Cs6Pb6Ti4Si2O21 (space group P-31m) by DFT-r2SCAN => electronic permittivity by r2SCAN 3.55
palmierite-type strontium orthovanadate by DFT-r2SCAN => electronic permittivity by r2SCAN 3.59
zinc monouranate (space group P21/c) by DFT-r2SCAN => electronic permittivity by r2SCAN 4.97
Hg2(HF)(OH)2F2 (space group P21) by DFT-r2SCAN => electronic permittivity by r2SCAN 3.15
R-Nb2O5 (space group C2/m) by DFT-r2SCAN => electronic permittivity by r2SCAN 4.81
LiMgAlO3 (space group P3112) by DFT-r2SCAN => electronic permittivity by r2SCAN 3.01
Zn15GeTe16 (space group I-43m) by DFT-r2SCAN => electronic permittivity by r2SCAN 8.27
AgAlSiTe4 (space group I-4) by DFT-r2SCAN => electronic permittivity by r2SCAN 8.69
zinc-blende carborundum by DFT-r2SCAN => electronic permittivity by r2SCAN 6.52; vs experimental value: electronic permittivity 6.52 (3C, 300 K)
Be2Sn2AsP3 (space group C2) by DFT-r2SCAN => electronic permittivity by r2SCAN 10.22
YBi2O4I (space group P4/mmm) by DFT-r2SCAN => electronic permittivity by r2SCAN 5.99
silicon(IV) sulfide (space group P42/nmc) by DFT-r2SCAN => electronic permittivity by r2SCAN 4.87